At the rev-vdW-DF2 level, solid W(iPr-amd)(C5Me5)(C3H9NSi) (C3H9NSi has SMILES C[Si](C)(C)[N-2]) (molecular crystal, SG P21/c, 8 f.u./primitive cell) (remark: this method missed its lab check on differences between like compounds; this functional's sublimation energies depend on the pseudopotentials) shows a magnitude of the static lattice energy (vibrations neglected) of 139.7 kJ mol⁻¹, a ΔH_sub(298 K) estimated as ΔE_static − 2RT of 134.8 kJ mol⁻¹, an energy required to separate the crystal into isolated molecules frozen at their crystal geometry of 143.5 kJ mol⁻¹ and a ΔE_intra (crystal conformation → relaxed gas-phase conformation) of -3.8 kJ mol⁻¹. At the RPBE//rev-vdW-DF2 level, the reaction Ir(EtCp)(cod)* → Ir(cod)* + (EtCp)* on Ir(211) precovered with 7.7 CO per nm² (1.82 nm² cell, cod: 1,5-cyclooctadiene) (remark: DFT didn't follow the whole path; the reactant is unbound in this method, so this means little) shows an activation barrier relative to the adsorbed reactant of 1.41 eV. At the PBE0-D3(BJ) on r2SCAN+rVV10 geometries level, the reaction Nb-O + H2 → Nb-H + H-O of one molecule with one Nb-O bond in Nb2O5 with an amorphous structure (one scissile bond of 3.99 Å selected for a low-lying transition state, with 6 O around the target Nb and 2 Nb around the leaving O, whose other bonds are at 55° and 167° to it) (remark: barely checked against measurements; a learned potential made the glass; other bonds change too; probably about 0.2 eV too low, to judge by coupled cluster on molecules; the search is unsure in glasses with a metal; reducing the cations instead may be far more favourable; the attacked bond doesn't fully break) shows an activation energy relative to the molecule's lowest-energy state next to the bond of 0.74 eV. According to r2SCAN + T-matrix and Boltzmann transport, platinum in an interstitial position in zinc-blende Ge0.5Si0.5 (single-mode relaxation time approximation, ordered lattice, neutral defects, n_def = 1e20 cm⁻³, T = 300 K) (remark: this method missed its lab check; may not be converged in the phonon mesh; the real, disordered material conducts heat much less well; rough, as an atom is too loosely held to be harmonic) has a frequency below which phonons carry 50% of the heat of 2.1 THz and a phonon MFP at 50% thermal conductivity accumulation of 110 nm. According to r2SCAN+rVV10, a parallel bilayer of CdCl2 with its upper layer shifted 7/12 of the cell's long diagonal from AbC CaB stacking (site labels read bottom to top with capitals for anions, AbC AbC stacking at 1/3) (remark: not checked against measurements) has a ΔE relative to AbC AbC stacking of 5.46 meV per unit cell and an interlayer spacing d (between the facing atomic planes) of 3.052 angstrom. At the HSE06 on r2SCAN geometries level, an O atom (neighbours In at 2.12 Å (which has 4 O), In at 2.16 Å (5 O), In at 2.32 Å (5 O), In at 2.40 Å (6 O); 2.87 Å from the defect) at an O vacancy with one H 4.3 Å away (charge 0; as H on metal; the missing O was bonded to 2 In and 2 Zn; the metals nearest to the vacant site are Zn at 1.9 Å, In at 2.1 Å, Zn at 2.2 Å, Zn at 2.6 Å and Zn at 3.2 Å) in a-InGaZnO (In:Ga:Zn = 1:1:2) (remark: not checked against measurements; a learned potential made the glass; it may ionize in a larger cell; this form is never the stable one in HSE06) shows an oxygen-17 isotropic hyperfine coupling (HFC) of -51.3 MHz, a ¹⁷O hyperfine coupling A_xx (smallest-magnitude principal value) of -43.3 MHz, an intermediate-magnitude ¹⁷O A-tensor principal component of -43.4 MHz and a largest-magnitude principal value of the ¹⁷O hyperfine tensor of -67.3 MHz. According to DFT-HSE06, the carbon-nitrogen pair (C_Si–N_i) in elemental silicon (spin state with total moment 0 μB for defect charge +1 and 1 μB for defect charge 0) (remark: such values missed their lab check) has a reorganization energy in charge state +1, from the optimized geometry of charge state 0 of 0.25 eV, a Huang–Rhys factor S for relaxation in charge state +1 from the geometry of charge state 0 of 9.6, an effective phonon frequency ħΩ for charge state +1 in the +1/0 configuration coordinate diagram of 26 meV, a reorganization energy in charge state 0, from the optimized geometry of charge state +1 of 0.16 eV, a Huang–Rhys factor S for relaxation in charge state 0 from the geometry of charge state +1 of 5.6 and an effective phonon frequency ħΩ for charge state 0 in the +1/0 configuration coordinate diagram of 29 meV. According to a mean-field microkinetic model on RPBE//rev-vdW-DF2 (worse than guessing on published processes), thermal ALD of TiSi2 on Si-terminated C49-TiSi2(021) (axes a < c < b) from Ti(CH3)2Cp2, then Si2H6 (doses: 10 Pa for 2 s then 100 Pa for 10 s, with 5 s purges) (remark: this model missed its lab check; the model has no sink for the precursor's carbon, so any that stays limits growth; no growth of TiSi2; that may be false, as this functional puts deposition too far uphill) has a net Si loading per cycle at T = 100 °C of 0.00 atoms/nm², a net Ti loading per cycle at T = 100 °C of 0.00 atoms/nm², a net Si loading per cycle at T = 200 °C of 0.00 atoms/nm², a net Ti loading per cycle at T = 200 °C of 0.00 atoms/nm², a net Si loading per cycle at T = 300 °C of 0.0071 atoms/nm² and a net Ti loading per cycle at T = 300 °C of 0.00 atoms/nm². At the DFT-r2SCAN level, the vacancy-hydrogen pair (V_Ge–H_i) in alpha-quartz germanium oxide (space group P3_121) (charge 0, C1 symmetry, atom: the defect's H, with 1 O as neighbours) shows an on-site force constant along the stiffest axis (all other atoms fixed) of 46.8 eV/Å², an on-site IFC (intermediate axis, other atoms fixed) of 2.74 eV/Å², an on-site force constant along the softest direction (all other atoms fixed) of 0.98 eV/Å² and an E_ZP(H) − E_ZP(D) in the harmonic approximation of 86 meV. At the DFT-r2SCAN level, an O atom (bonded to 4 In; 3.89 Å from the defect) at an O vacancy holding one H (charge +1; as H on metal; the missing O was bonded to 4 In; nearest metals In at 2.1 Å, In at 2.2 Å, In at 2.4 Å, In at 2.8 Å and Zn at 3.7 Å) in amorphous InZnO_x (In/Zn = 2/1) (remark: not checked against measurements; a learned potential made the glass; the structure isn't a minimum in HSE06; without the cell's charged background, about 0.2 eV higher per unit of positive charge; with the core hole its sign may differ) shows an O 1s binding energy shift without final-state effects, relative to the O average in the defect-free film of -0.13 eV and an initial-state contribution to the O 1s binding energy shift, referenced to the same atom with no defect present of 0.11 eV. At the DFT-r2SCAN level, a free-standing [001] NW (diameter 0.48 nm) of tetragonal ditungsten nitride (space group I4_1/amd) (12 atoms per unit cell, composition W8N4, T = 300 K, transport along the wire axis) (remark: not checked against measurements; magnetic here, unlike the bulk, perhaps spuriously; functionals differ widely on its moments; another spin state competes) shows a ballistic-limit conductance (chemical potential shift Δμ = -0.2 eV) of 0.742 G₀, a ballistic-limit conductance (chemical potential shift Δμ = -0.1 eV) of 0.286 G₀, a ballistic-limit conductance (chemical potential shift Δμ = +0.1 eV) of 0.842 G₀ and a ballistic-limit conductance (chemical potential shift Δμ = +0.2 eV) of 1.70 G₀. According to ωB97M-V//ωB97X-D3(BJ), the abstraction reaction MoO2F2 + SiCl3 → MoO2F + SiCl3F in the gas phase (remark: this method missed its lab check on transition metals' reaction enthalpies) has a Δ_rH(298 K) of -108.9 kJ mol⁻¹, a Gibbs free energy change for the reaction at 100 °C and 1 bar of -111.0 kJ mol⁻¹, a Gibbs free energy change for the reaction at 200 °C and 1 bar of -111.5 kJ mol⁻¹, a Gibbs free energy change for the reaction at 300 °C and 1 bar of -111.9 kJ mol⁻¹ and a Gibbs free energy change for the reaction at 400 °C and 1 bar of -112.3 kJ mol⁻¹. According to BEEF-vdW on rev-vdW-DF2 geometries, an ordered monolayer of the thiol C18H38S (R-SH → RS* + H*, R = octadecyl, H* on a surface anion) on bare RuO2(110) (2.55 molecules per nm², 1 per cell) (remark: this kind of calculation missed its lab check; r2SCAN+rVV10's magnetism here may be an artefact; such changes were mostly too negative; without spin, though the layer may be magnetic) has a coating-induced work function change of -0.67 eV. At the DFT (LDA) level, wurtzite GaN containing 8.33 at.% indium relative to total cations ((0001) film, in-plane biaxial strain -2%, a single quasi-random Ga44In4N48 configuration, best (lowest) unconstrained path found for reversing P in 48 f.u.) (remark: not checked against measurements) shows a ferroelectric switching barrier of 130.6 meV per formula unit. At the DFT-r2SCAN level, an In atom (bonded to 5 O; 3.56 Å from the defect) at an O vacancy holding one H (charge +1; as H on metal; the missing O was bonded to 4 In; nearest metals In at 2.2 Å, In at 2.3 Å, In at 2.3 Å, In at 2.4 Å and In at 3.6 Å) in amorphous InGaO_x (In/Ga = 3/1) (remark: not checked against measurements; a learned potential made the glass; without the cell's charged background, about 0.2 eV higher per unit of positive charge; with the core hole its sign may differ) shows an In 1s binding energy shift without final-state effects, relative to the In average in the defect-free film of 0.46 eV and an initial-state contribution to the In 1s binding energy shift, referenced to the same atom with no defect present of 0.23 eV. At the r2SCAN+rVV10 level, La/Ta co-doped tetragonal ZrO2 (P42/nmc) with 6.25% La and 6.25% Ta on the cation sites (film constrained in plane to the (001) net of the polar phase, biaxially strained by +2%, own lowest-energy orientation, alloy modeled by one Zr28La2Ta2O64 SQS) (remark: the tetragonal cell is distorted, and is tetragonal only on average) shows a mean interatomic distance from Ta to its bonded neighbors of 1.962 angstrom. According to DFT-r2SCAN, t-phase Hf0.75Zr0.25O2 (P42/nmc) with 6.25% Ga (cation-site basis) and 1.56% compensating O vacancies (O-site basis) (stress-free, Hf23Zr7Ga2O63 SQS supercell, one configuration) (remark: the same calculation in r2SCAN+rVV10 missed its lab check; the tetragonal cell is distorted, and is tetragonal only on average) has an E − E_Pca2_1 of 13.7 meV per formula unit. According to HSE06 ΔSCF on r2SCAN+rVV10 geometries, a Cl atom (bonded to Mo; one of 2 alike) of intact adsorbed MoO2Cl2 on Ge(100)-(2×1), with one OH and one H on each dimer, and every OH on the same side of the row (coverage 0.78 per nm²) (remark: not checked against measurements; less sure, as electrons probably drifted into a level that the hole pulls down) has a ΔBE(Cl 2p3/2) vs. Cl bonded to Mo in MoO2Cl2(g) of -2.91 eV. According to DFT-HSE06, the calcium-cadmium pair (Ca_Ga–Cd_Ga) in gallium(III) nitride (charge +1, spin 3/2, about C1 symmetry, nucleus: Ca with 4 N at 2.19 to 2.26 Å, part of the defect, 2.26 Å from the atom with the most spin) (remark: a state with opposed spins is lower; the ground state is unsure; the isotropic part lacks core polarization) has a principal ⁴³Ca hyperfine coupling smallest in magnitude of -5.15 MHz, an intermediate-magnitude principal value of the ⁴³Ca hyperfine tensor of -7.83 MHz and a largest-magnitude principal value of the ⁴³Ca hyperfine tensor of -12.5 MHz. According to DFT-r2SCAN, an O atom (bonded to 3 Ga; 2.74 Å from the defect) at interstitial H (charge +1; as a hydroxyl; nearest metals Ga at 2.3 Å, Zn at 2.4 Å, Zn at 2.8 Å, Ga at 3.0 Å and Ga at 3.3 Å) in amorphous Ga-Zn oxide (Ga:Zn = 5:1) (remark: such values missed their lab check; a learned potential made the glass) has a ¹⁷O quadrupole coupling constant (C_Q) of 4.93 MHz and an electric field gradient asymmetry parameter of 0.62. At the PBEsol ΔSCF on r2SCAN+rVV10 geometries level, an N atom (in C12H30MoN4; bonded to 2 C and Mo, and to W of the surface) of reacted Mo(NtBu)2(NMe2)2 (split into C10H24MoN3 (on W) and C2H6N (on W)) on bare W(110) (coverage 0.67 per nm²) (remark: its lab check passed, but had no case like this; other products may be lower) shows a N 1s core-level binding energy relative to E_F (calibrated against one experimental peak) of 398.27 eV. At the LAK with a full core hole on r2SCAN geometries level, an O atom (neighbours Ga at 1.85 Å (which has 4 O), In at 2.21 Å (5 O), In at 2.28 Å (6 O), In at 2.32 Å (6 O)) in a-InGaZnO (In:Ga:Zn = 3:2:1) (quenched sample no. 2, free of defects, convolved with a 1 eV broadening function, energies calibrated on the observed peak of ZnO) (remark: such values missed their lab check; a learned potential made the glass) shows an oxygen K-edge XAS onset (0.25 Mb cross-section threshold) of 532.31 eV, an O K-edge absorption centroid position in the 528–548 eV window of 538.27 eV, a X-ray absorption peak energy E_p (O K edge, 1st of 3 peaks) of 534.0 eV, an energy of the 2nd of 3 maxima in the oxygen K-edge X-ray absorption spectrum of 536.1 eV and an O K-edge XANES peak position (peak 3 of 3) of 538.4 eV. At the DFT-r2SCAN level, a single F-for-O substitution in amorphous-phase In2O3 (O site, d(O–In) = 2.12, 2.12, 2.18, 2.25 Å in the pristine structure) (remark: a learned potential made the glass; not checked against measurements; one site in one model) shows an energy of the oxygen vacancy filling reaction with half a molecule of F2 (defect charge 0 unfilled and +1 filled, Fermi level at the conduction band minimum, negative if favoured) of -5.69 eV and an energy of the oxygen vacancy filling reaction with half a molecule of F2 (defect charge +2 unfilled and +1 filled, Fermi level at the conduction band minimum, negative if favoured) of -4.75 eV. At the DD-r2SCAN level, a vanadium substitutional on gallium in beta-gallia (ground-state configuration in each charge state) (remark: not checked against measurements) shows a (0/+) defect level above the top of the valence band of 2.77 eV, a ∂(ε(+1/0) − E_VBM)/∂P of 16 meV/GPa and a pressure derivative of the (+1/0) level depth below the conduction-band minimum of 29 meV/GPa. According to HSE06 on r2SCAN geometries, a Zn atom (bonded to 4 O; 3.47 Å from the defect) at an O vacancy holding two H (charge 0; as two H on metals; the missing O was bonded to 3 In and 1 Zn; nearest metals In at 2.0 Å, Zn at 2.3 Å, In at 2.5 Å, In at 2.5 Å and Zn at 2.6 Å) in a-InGaZnO (In:Ga:Zn = 2:1:3) (remark: such values missed their lab check; a learned potential made the glass) has a ⁶⁷Zn C_Q of 25.8 MHz. At the PBEsol on rescaled r2SCAN geometries level, an additional S atom in a-TiSi (in one cell, at the most stable site, with nearby atoms Ti 2.28, Ti 2.30, Ti 2.38, Ti 2.50, Ti 2.54, Ti 2.69, Ti 2.72 Å away, without zero-point energy) (remark: not checked against measurements; a site's energy may be too low, if the glass itself settled; a most stable site has a host atom moved to another place, and a lower one may have been missed; a learned potential made the glass) shows an energy change per atom on dissolving from triplet S2 gas into the most stable site of -2.69 eV. According to transition-state theory on r2SCAN+rVV10, the reaction As-Se + HF → As-F + H-Se of one molecule with one As-Se bond in As2Se3 with an amorphous structure (attack on the As of an AsSe3 unit at one 2.41 Å bond chosen for a low saddle point, leaving Se shared by 2 As with a bridging angle of 89°) (remark: not checked against measurements; a learned potential made the glass; may be several orders of magnitude too high; no tunnelling or back reaction) has a log₁₀ k (k in s⁻¹, from the reactant complex, 25 °C) of -2.7 and a log₁₀ k_eff (effective rate per bond in s⁻¹, equilibrium with 1 bar gas, 25 °C) of -2.8. At the DFT-PBEsol level, anatase TiO2 co-doped with 2 Mg and 4 Sb on Ti sites per 12 formula units (energetically most favorable arrangement found, stress-free (P-1), referred to the ideal anatase cell with a ≤ b) (remark: not checked against measurements) shows a unit cell parameter a of 3.851 angstrom, a b-axis length of 3.862 angstrom, a c-axis length of 9.768 angstrom, a V/f.u. of 36.32 Å³ and a largest deviation of α, β or γ from 90° of 0.2 degrees. At the DFT-r2SCAN level, a freestanding 2.25 nm (100) film of cubic hafnium mononitride (space group Fm-3m) (10-atomic-layer-thick film) shows an optimized spacing between layers 1 and 2, counted from the top surface of 2.238 angstrom, an optimized spacing between layers 2 and 3, counted from the top surface of 2.255 angstrom and an optimized spacing between layers 3 and 4, counted from the top surface of 2.252 angstrom. At the DFT-HSE06 level, Al on Hf's site next to Al on Hf's site in HfZrO4 (space group Pc) (polar orthorhombic phase, Hf and Zr in alternate (001) planes, charge -1, spin 1/2, about C1 symmetry, nucleus: Al with 5 O at 1.86 to 2.21 Å, part of the defect, 2.75 Å from the atom with the most spin) (remark: this charge is never the stable one; the isotropic part lacks core polarization) shows an isotropic ²⁷Al HFCC of -4.31 MHz and a ²⁷Al anisotropic hyperfine constant b (A∥ = a + 2b) of 0.58 MHz. According to DFT-r2SCAN, a vacancy of N next to interstitial H in BN (space group F-43m) (charge +2, C3v symmetry, atom: the defect's H, with 1 B as neighbours) (remark: the H fills the vacancy) has a highest single-atom vibrational wavenumber with all other atoms frozen of 1179 1/cm, a single-atom vibrational frequency along the axis of intermediate stiffness with all other atoms frozen of 1020 1/cm and a lowest vibrational wavenumber from the single-atom partial Hessian (all other atoms frozen) of 1010 1/cm. At the DD-PBE0 on HSE06 geometries level, the fluorine-nitrogen pair (F_O–N_O) in baddeleyite (zirconium oxide) (charge +1, spin 1/2, on the O site with 3 Zr at a mean 2.09 Å and the O site with 3 Zr at a mean 2.09 Å, about C1 symmetry, nucleus: Zr with 5 O at 2.04 to 2.23 Å, 1 F at 2.20 Å and 1 N at 2.20 Å, 2.2 Å from the atom with the most spin) (remark: this charge is never the stable one; the isotropic part is numerically unsure by about 3 MHz; the isotropic part lacks core polarization) shows an isotropic hyperfine parameter a for zirconium-91 of 10.3 MHz.